Simulation summary

Within PBEsol on HSE06 geometries, F on C's site in C (Fd-3m) (charge -1, spin 1, about C3v symmetry, nucleus: C with 4 C at 1.52 to 1.55 Å, 2.33 Å from the atom with the most spin, mean of 3 alike) is found to have an isotropic ¹³C hyperfine coupling constant of 18.8 MHz, a ¹³C anisotropic hyperfine parameter b (A∥ = a + 2b) of 1.84 MHz and a N↑ − N↓ in the atom's Voronoi cell of 0.032 electrons.
The band of the umbrella of CH3 bonded to C (one mode per cell) at the reacting site after the step EtSH → SEt* + H* (EtSH dissociates at a bond to H) on clean (0001) surface of ruthenium (supercell cross-section 1.0 nm²) was studied in rev-vdW-DF2 (remark: such values missed their lab check in r2SCAN+rVV10; the product may have lower forms), where its harm. freq. equals 1355 cm^-1.
Within HSE, B incorporated in place of trivalent Si (bonded to three O) near the interface between SiO₂ and basal-plane 4H-SiC (4.6 Å inside the amorphous SiO₂ layer from interface 1, which it forms with the Si face ((0001)) of 4H-SiC) (remark: one site in one model) is found to have a net spin polarization N↑ − N↓ in charge state 0 of 0.00 μB, a length of the shortest bond formed by the B atom, with O, charge state 0 of 1.344 angstrom and an IAO charge of the B atom, charge state 0 of 0.71 e.
N₂ on Mo(110) bearing a (2×1) half layer of O at threefold sites (associative (non-dissociative) adsorption at 0.89 nm⁻²) was studied in RPBE (remark: not checked against measurements), where its energy of adsorption, negative when adsorption is favorable equals 0.12 eV.
the third transition state in the aqueous cleavage of the Si-Si bond of SiH(SiH3)F-SiH3 (a cluster model of silicon) by OH⁻ (3 further explicit waters, etchant at 1 mol/L, associative path; at this point: H transfer) was studied in B3LYP-D4/C-PCM, where its Si–Si_LG distance (LG: leaving group) equals 4.026 angstrom and its imaginary frequency magnitude equals 789 cm^-1.
SiF3CH3 adsorbed on Si-terminated MnP-type RhSi(011) (axes b < a < c) was studied in rev-vdW-DF2, where its intra-adsorbate C–H bond length equals 1.10 angstrom, its intra-adsorbate C–Si bond length equals 1.83 angstrom and its max. Si-F bond length (adsorbate) equals 1.60 angstrom.
Na substituting for As in monoclinic As₂Se₃ (P2₁/c) (4e Wyckoff site, 3 Se neighbours, mean distance 2.42 Å) was studied in DD-RSH-CAM (remark: a further charge may be stable), where its highest stable defect charge state equals 2 e and its q_min (lowest stable charge state) equals -2 e.
An In atom (bonded to 5 O and 1 H; to 5 O without the defect; 2.18 Å from the defect) at interstitial H (charge -1; as H on metal; nearest metals Zn at 1.7 Å, Zn at 1.9 Å, In at 2.2 Å, Ga at 2.7 Å and Ga at 3.1 Å) in a-InGaZnO₄ obtained at a quenching rate of 3 K ps⁻¹ was studied in r²SCAN (remark: not checked against measurements; a learned potential made the glass; usually not the lowest form at this charge; includes a lasting rearrangement of the glass; without the cell's charged background, about 0.2 eV higher per unit of positive charge; with the core hole its sign may differ), where its initial-state chemical shift of the In 1s binding energy from its mean in the defect-free film equals 0.06 eV and its defect-induced initial-state shift in the In 1s binding energy of the same atom equals -0.21 eV.
An O atom (bonded to 3 In; 3.39 Å from the defect) at an O vacancy holding one H (charge -1; as H on metal; the missing O was bonded to 4 In; nearest metals In at 1.9 Å, In at 2.0 Å, In at 2.3 Å, In at 2.3 Å and Ga at 3.5 Å) in amorphous In-Ga-Zn oxide (In:Ga:Zn = 3:1:2) was studied in HSE06 on r2SCAN geometries (remark: such values missed their lab check; a learned potential made the glass; metals trap two of the electrons, and in HSE06 such forms are almost never as stable as charge +1), where its ¹⁷O QCC (C_Q) equals 6.18 MHz.
gaseous MoF5(NCO) (name: pentafluoro(isocyanato)molybdenum) was studied in ωB97M-V//ωB97X-D3(BJ) (remark: a structure keeps a stray imaginary mode), where its E(anion//anion) − E(anion//neutral) equals -0.50 eV.
Within harmonic transition-state theory on optB88-vdW//rev-vdW-DF2, the reaction CH3NH* → CH3N* + H* on Al/Sc-terminated Al3Sc(111) (remark: the same calculation in rev-vdW-DF2 missed its lab check on barriers) is found to have a log10 k_fwd (s⁻¹) at 200 °C of 5.8, a log10 k_fwd (s⁻¹) at 300 °C of 7.1, a log10 k_fwd (s⁻¹) at 400 °C of 8.0 and a log10 of the reverse rate coefficient in s⁻¹ per surface site at 300 °C, for unit coverages of the reacting species of -0.4.
the gas-phase fragmentation of GeH₂(CF₃)⁺ to H⁺ and neutral GeH(CF₃) was studied in ωB97M-V//ωB97X-D3(BJ) (remark: not checked against measurements), where its dissociation energy at 0 K equals 7.34 eV.
an isolated system of one neutral selenium atom and one neutral cadmium atom (lowest-energy state found, classical scattering from the repulsive branch, as a function of c.m. collision energy) was studied in scalar-relativistic CCSD(T) (remark: not checked against measurements), where its MTCS at 100 eV equals 4.56 Å² and its MTCS at 300 eV equals 2.96 Å².
Within rev-vdW-DF2, BH₂Cl on Rh(211) is found to have a minimum adsorbate–surface B–Rh distance of 2.12 angstrom, a minimum adsorbate–surface H–Rh distance of 1.70 angstrom, a minimum adsorbate–surface Cl–Rh distance of 2.44 angstrom, an intra-adsorbate B–H bond length of 1.40 angstrom and an intra-adsorbate B–Cl bond length of 1.91 angstrom.
Within ωB97M(2)//PBE0-D3(BJ), the gas-phase reaction TaF4(NHMe) → TaHF4 + HN=CH2 (remark: not checked against measurements) is found to have a 298 K reaction enthalpy of 234.8 kJ mol⁻¹.
Within HSE, ZrO₂:(Sr,Mo) in the polar Pca2₁ phase, on 3.12% and 3.12% of cation sites respectively (0 GPa, Zr₃₀SrMoO₆₄ quasirandom supercell, single configuration, single domain, 1-axis on the long axis, 3-axis on the polarization vector as defined from cubic fluorite) (remark: not checked against measurements) is found to have a piezoelectric stress constant e33 of -1.75 C m⁻², a piezoelectric stress constant e31 of -2.87 C m⁻², a piezoelectric stress constant e32 of -1.98 C m⁻², a piezoelectric stress constant e15 of -0.49 C m⁻² and a piezoelectric stress constant e24 of 0.56 C m⁻².
Br⁻ formation from gaseous PFBr₂ by electron-induced ion-pair dissociation, leaving PFBr⁺ was studied in CCSD(T)//ωB97X-D3(BJ) (remark: not checked against measurements), where its thermochemical reaction threshold ΔE(0 K) equals 8.03 eV.
Within harmonic transition-state theory on r2SCAN+rVV10//rev-vdW-DF2, the elementary step Ta(NH₂)Cl₂* → Ta(HCl)(NH)Cl* on the N termination of ε-TaN(101̄1) (remark: the same calculation in rev-vdW-DF2 missed its lab check on barriers) is found to have a log10 k_fwd (s⁻¹) at 200 °C of -13.5, a log10 k_fwd (s⁻¹) at 300 °C of -8.7, a log10 k_fwd (s⁻¹) at 400 °C of -5.3 and a log10 k_r (s⁻¹) for the reverse reaction at 300 °C of 4.2.
Within harmonic transition-state theory on rev-vdW-DF2, the reaction Ni(iPr-amd)* → Ni(CH3CH(CH3)NC(CH3)NC(CH3)CH3)* + H* on Al/Ni-terminated NiAl(110) (iPr-amd: N,N'-diisopropylacetamidinate) (remark: this method missed its lab check on barriers) is found to have a log10 k_fwd (s⁻¹) at 200 °C of 1.3, a log10 k_fwd (s⁻¹) at 300 °C of 3.5, a log10 k_fwd (s⁻¹) at 400 °C of 5.0 and a log10 of the reverse rate coefficient in s⁻¹ per surface site at 300 °C, for unit coverages of the reacting species of 7.2.
Within ωB97X-D3(BJ), gaseous RuF(CO)3⁺ (singlet, cation of: tricarbonylfluororuthenium) is found to have an interatomic distance d(Ru-F) of 1.857 angstrom, a center-to-ligand d_min(Ru–C) of 1.871 angstrom, a longest centre–ligand distance r_max(Ru–C) of 1.961 angstrom, a minimum bond angle θ(C–Ru–C) of 88 deg, a largest C–Ru–C bond angle of 89 deg and a C-Ru-F bond angle (min.) of 104 deg.
An In atom (bonded to 5 O; 3.62 Å from the defect) at interstitial H (charge +1; as a hydroxyl; nearest metals Zn at 2.5 Å, In at 2.6 Å, Ga at 2.6 Å, In at 3.3 Å and Ga at 3.4 Å) in amorphous In-Ga-Zn oxide (In:Ga:Zn = 4:2:3) was studied in LAK on r2SCAN geometries (remark: such values missed their lab check, which had only other elements; a learned potential made the glass; includes a lasting rearrangement of the glass), where its ¹¹⁵In C_Q equals 177 MHz.
Within transition-state theory on ωB97M-V//r2SCAN+rVV10, dichlorobis(cyclopentadienyl)hafnium adsorbed on a full inhibitor layer of aniline (bound by aniline + OH* → C6H6N* + H2O; 4.2 per nm²) on amorphous HfO2 with 6.7 OH per nm² (1.19 nm² cell) (remark: not checked against measurements; one patch of a glass that a learned potential made; with estimated vibrations) is found to have an Arrhenius activation energy E_a,des for desorption of the intact molecule, T = 250 °C of 0.75 eV, a lg(k_des/s⁻¹), molecular desorption, T = 150 °C of 8.7, a lg(k_des/s⁻¹), molecular desorption, T = 250 °C of 10.4 and a lg(k_des/s⁻¹), molecular desorption, T = 350 °C of 11.5.
MgO (Fm3̄m) (under (111)[112̄] shear, all other stress components relaxed) was studied in r²SCAN (remark: past the first instability in r2SCAN), where its bond distance r_Mg–O (bond with the largest elongation, shear strain 42%) equals 2.484 angstrom, its bond distance r_Mg–O (bond with the largest elongation, shear strain 45.5%) equals 2.527 angstrom and its bond distance r_Mg–O (bond with the largest elongation, shear strain 49%) equals 2.571 angstrom.
Within r2SCAN+rVV10, AlMe2Cl adsorbed on bare bixbyite Y2O3(111) (coverage 0.52 per nm², intact) (remark: partly dissociated, with a bond stretched by over 18%) is found to have a net charge of the adsorbed species by Bader partitioning of -0.01 e and a vacuum level shift upon adsorption of 0.31 eV.